Calculated properties

A neutral S atom on C's site in H-terminated 4H-SiC(000-1) (0.98 nm² cell) was studied in RPBE//r2SCAN+rVV10 (remark: r2SCAN+rVV10 missed its lab check; includes a rearrangement of the surface), where its segregation energy from the fifth atomic layer to the third atomic layer (negative if favourable) equals -0.17 eV. A neutral Mg atom on Ga's site in H-terminated GaN(0001)-(2×2) with N adatoms (1.05 nm² cell) was studied in HSE06-D3(BJ)//r2SCAN+rVV10 (remark: r2SCAN+rVV10 missed its lab check; the polar slab has an unscreened field), where its segregation energy from the fifth atomic layer to the third atomic layer (negative if favourable) equals -0.54 eV.